Task: estimate the DFT (PBEsol) result for ordered In0.5Ga1.5O3 (space group R3, rhombohedral).
Answer: mixing enthalpy with respect to R-3c In2O3 and R-3c Ga2O3 21.54 meV atom⁻¹